{"formula": "Sn4Si3", "sg": "R3m, no. 160", "case": "+1% biaxial strain in the (0001) plane", "xc": "DFT (r2SCAN)", "density of electronic states g(E) within roughly 0.4 eV on either side of the Fermi level [states/eV per atom]": 0.082, "strain energy Es [meV per atom]": 2.111, "mean in-plane stress σ∥ (positive = tensile) [GPa]": 1.185}
{"formula": "MoTa2Ti", "sg": "P4/mmm, no. 123", "xc": "rMS-RPBEl", "density of electronic states g(E) within roughly 0.4 eV on either side of the Fermi level [states/eV per atom]": 1.268}
{"formula": "In3Au12Fe", "sg": "P4/mmm, no. 123", "xc": "hybrid DFT (HSE06)", "density of electronic states g(E) within roughly 0.4 eV on either side of the Fermi level [states/eV per atom]": 0.308, "spin polarization near EF [%]": -14.06, "maximum spin magnetic moment on a single atom [Bohr magnetons]": 3.346}
{"formula": "Pt3Nb", "sg": "P21/m, no. 11", "case": "at 10 GPa", "xc": "revTPSS", "density of electronic states g(E) within roughly 0.4 eV on either side of the Fermi level [states/eV per atom]": 0.501}